Simulation summary

r2SCAN molecular dynamics gives the recoil ejection of SiHCl2 from the surface of H-covered Si(111) (one H on each first-layer Si) after incorporating 5.2 HCl units per nm² of surface (single 4.954 eV recoil event, entire SiHCl2 fragment knocked perpendicularly away from the surface, initially held by 1 Si–Si bond with its Si atom 2.82 Å lower than the highest atom, lateral cell area 1.15 nm², 0 K) an outward normal displacement Δz of SiHCl2 at 346.19 fs of 3.51 Å and an outward normal displacement Δz of SiHCl2 at 477.92 fs of 4.01 Å.